DFT results

Formula & Space group & Theory & Remark & Excess enthalpy over a mechanical mixture of Fm$\bar{3}$m HfPd$_2$Sn and Fm$\bar{3}$m HfNi$_2$Sn [meV/atom] \\
\hline
Hf$_4$NiPd$_7$Sn$_4$ & P$\bar{4}$3m, cubic & BEEF-vdW & doubtful: the cell and its end members may not have kept one structure & 8.990 \\